{"formula": "CuAu2Zn3", "sg": "P4/mmm", "xc": "SevenNet-0 (machine-learned potential)", "remark": "without LO-TO splitting", "maximum zone-center phonon frequency (no LO-TO splitting) [cm^-1]": 155}